gadolinium pyrosilicate (space group No. 14) | r2SCAN, with HSE06's ε∞ | top of the phonon spectrum at Γ with the LO–TO correction applied: 1061 cm^-1
Ga<sub>3</sub>Mo<sub>2</sub>S<sub>7</sub> (space group No. 174) | r2SCAN meta-GGA | ε<sub>∞</sub> (r2SCAN): 7.95
Po<sub>3</sub>Se<sub>4</sub> (space group No. 152) | r2SCAN+rVV10 | modulus of rigidity: 18 GPa | tensile modulus: 45 GPa
germanium monosulfide (space group No. 12) | r2SCAN+D4 | bulk modulus B: 27 GPa; vs measured: GeS (alpha-SnS type, Pnma): bulk modulus = 40.7 GPa